## Mo on the Al site at the Σ3 (112)[1-10] symmetric tilt grain boundary of CsCl-type NiAl, 1.24 solute atoms per nm²
PBEsol results
remark: not checked against measurements
segregation energy at the most favourable site relative to the corresponding bulk NiAl site, negative if bound: -0.23 eV